transition-state theory on rev-vdW-DF2//r²SCAN+rVV10 run on amorphous Si2N2O with NH2, OH and NH surface densities of 1.7, 3.4 and 3.4 nm⁻², respectively, etch step (*NH)2(*O)SiF + HCl(g) → (*NH)(*O)SiClF + *NH2 (HCl breaking the Si-N back bond), at the Si that starts bonded to F at 1.59, O at 1.64, N at 1.69 and N at 1.71 Å, whose 1.71 Å bond breaks, 1.18 nm² cell (remark: r2SCAN+rVV10 missed its lab check on barriers; a higher saddle may lie on the way; a proton is already shared or passed in the adsorbed state; its edge-sharing tetrahedra may be unusually reactive; one patch of a glass that a learned potential made; one site of one small amorphous model; the saddle covers only a later part of the step; the surface is metastable, as it has a lower form) finished: log10 of the rate constant of crossing the barrier in s⁻¹ (from the adsorbed state, 25 °C) = -4.6, log10 of the rate constant of crossing the barrier in s⁻¹ (from the adsorbed state, 250 °C) = 2.7, log10 of the rate constant of crossing the barrier in s⁻¹ (from the adsorbed state, 600 °C) = 6.7
transition-state theory on r²SCAN+rVV10 run on a-SiO2 slab with a trimethylsilyloxy surface density of 2.1/nm² and a surface OH density of 2.1/nm², etch step (*O)3Si(OH) + HF(g) + HF(g) → (*O)3SiF + HF(g) + H2O(g) (HF replacing OH, with a second HF as the proton's relay), at the Si that starts bonded to O at 1.60, O at 1.61, O at 1.62 and O at 1.65 Å, whose 1.62 Å bond breaks, 1.45 nm² cell (remark: this method missed its lab check on barriers; one patch of a glass that a learned potential made; one site of one small amorphous model) finished: log10 of the rate constant of crossing the barrier in s⁻¹ (from the adsorbed state, 25 °C) = -4.2, log10 of the rate constant of crossing the barrier in s⁻¹ (from the adsorbed state, 250 °C) = 2.9, log10 of the rate constant of crossing the barrier in s⁻¹ (from the adsorbed state, 600 °C) = 6.8
transition-state theory on rev-vdW-DF2//r²SCAN+rVV10 run on Ge(100)-2×1 with each dimer capped by one OH and one H and all OH aligned along one side of the row, etch step (*Ge)2(*GeH)Ge(OH) + HCl(g) → (*Ge)(*GeH)GeCl(OH) + *GeH (HCl breaking the Ge-Ge back bond), at the Ge that starts bonded to O at 1.80, Ge at 2.44, Ge at 2.45 and Ge at 2.52 Å, whose 2.45 Å bond breaks, 1.28 nm² cell (remark: r2SCAN+rVV10 missed its lab check on barriers; a higher saddle may lie on the way; a lower path may exist; a proton is already shared or passed in the adsorbed state; the saddle covers only a later part of the step) finished: log10 of the rate constant of crossing the barrier in s⁻¹ (from the adsorbed state, 25 °C) = -18.9, log10 of the rate constant of crossing the barrier in s⁻¹ (from the adsorbed state, 250 °C) = -4.8, log10 of the rate constant of crossing the barrier in s⁻¹ (from the adsorbed state, 600 °C) = 2.7
transition-state theory on rev-vdW-DF2//r²SCAN+rVV10 run on Si0.5Ge0.5(100) surface with OH on the Si atom and H on the Ge atom of every dimer, on alternating sides of the dimer row, etch step (*Ge)2(*GeH)Si(OH) + HF(g) + HF(g) → (*Ge)(*GeH)SiF(OH) + *GeH + HF(g) (HF breaking the Si-Ge back bond, with a second HF as the proton's relay), at the Si that starts bonded to O at 1.66, Ge at 2.39, Ge at 2.39 and Ge at 2.46 Å, whose 2.39 Å bond breaks, 1.22 nm² cell (remark: r2SCAN+rVV10 missed its lab check on barriers; one random arrangement of the alloy) finished: log10 of the rate constant of crossing the barrier in s⁻¹ (from the adsorbed state, 25 °C) = -7.9, log10 of the rate constant of crossing the barrier in s⁻¹ (from the adsorbed state, 250 °C) = 0.9, log10 of the rate constant of crossing the barrier in s⁻¹ (from the adsorbed state, 600 °C) = 5.6
transition-state theory on r²SCAN+rVV10 run on hydroxylated α-Al2O3(0001) with 5.1 terminal OH and 5.1 bridging OH per nm², reaction O-H* + SiH(NMe2)3 → O-SiH(NMe2)2* + HNMe2 (first ligand exchange), 1.37 nm² cell (remark: this method missed its lab check on barriers; a lower path may exist) finished: log10 of the rate constant of crossing the barrier in s⁻¹ (from the adsorbed state, 100 °C) = -0.2, log10 of the rate constant of crossing the barrier in s⁻¹ (from the adsorbed state, 200 °C) = 2.5, log10 of the rate constant of crossing the barrier in s⁻¹ (from the adsorbed state, 300 °C) = 4.2, log10 of the rate constant of crossing the barrier in s⁻¹ (from the adsorbed state, 400 °C) = 5.5
transition-state theory on rev-vdW-DF2//r²SCAN+rVV10 run on otherwise Cl-terminated Si(001)-(2×1), reaction F* + H* → HF(g) (recombinative desorption) at the two atoms of one dimer (Si-F and Si-H), 2.36 nm² cell (remark: r2SCAN+rVV10 missed its lab check on barriers; the products lie above the transition state; the saddle may be that of another motion) finished: log10 of the rate constant of crossing the barrier in s⁻¹ (400 °C) = -5.3, log10 of the rate constant of crossing the barrier in s⁻¹ (600 °C) = -0.8, log10 of the rate constant of crossing the barrier in s⁻¹ (800 °C) = 2.1, log10 of the rate constant of crossing the barrier in s⁻¹ (1000 °C) = 4.0
transition-state theory on ωB97M-V//r²SCAN+rVV10 with a CCSD(T) cluster correction run on β-Si3N4(0001) with 6.0 NH2 and 6.0 NH per nm², reaction N-Zr(NEtMe)3* + NH3 → N-Zr(NH2)(NEtMe)2* + HNEtMe (co-reactant's ligand exchange; following N-H* + Zr(NEtMe)4 → N-Zr(NEtMe)3* + HNEtMe; the grafted Zr is bonded to one NH and one NH2 of the surface), 1.50 nm² cell (remark: r2SCAN+rVV10 missed its lab check on barriers) finished: log10 of the rate constant of crossing the barrier in s⁻¹ (from the adsorbed state, 300 °C) = 4.9, log10 of the rate constant of crossing the barrier in s⁻¹ (from the adsorbed state, 400 °C) = 6.1
transition-state theory on r²SCAN+rVV10 run on zinc-blende ZnS(110), with one H2S for each top Zn, a third of them split into SH and H, reaction S-H* + InMe3 → S-InMe2* + CH4 (first ligand exchange), 1.22 nm² cell (remark: this method missed its lab check on barriers) finished: log10 of the rate constant of crossing the barrier in s⁻¹ (from the adsorbed state, 100 °C) = 10.3, log10 of the rate constant of crossing the barrier in s⁻¹ (from the adsorbed state, 200 °C) = 10.8, log10 of the rate constant of crossing the barrier in s⁻¹ (from the adsorbed state, 300 °C) = 11.2, log10 of the rate constant of crossing the barrier in s⁻¹ (from the adsorbed state, 400 °C) = 11.4